Simulation summary

We ran HSE06@PBE on Sn3S5Se (P3m1) (-0.75% biaxial strain in the (0001) plane) and found that its computed bandgap is 1.38 eV.